Computed values

According to DFT (r2SCAN), Na on Zr's site in Zr (P63/mmc) has a magnetic moment of Na of 0 μB, a relaxation volume of 0.6 Å³ and a shortest Na-Zr distance of 3.22 Å.